DFT results

crystal  symmetry  case  theory  WF [eV]
Hf3Zr2CN4  I4mm  (110) surface, 4.5 Å film  DFT-r2SCAN  2.78